{"compound": "GaN (gallium nitride)", "space_group": "No. 186", "system": "I_1 stacking fault on (0001), 3% compressive strain normal to the plane, including the work done against the constant normal stress", "method": "DFT-r2SCAN", "expansion normal to the fault plane [angstrom]": 0.008, "change in electron potential energy across the fault in the direction of the cation face [eV]": -0.132}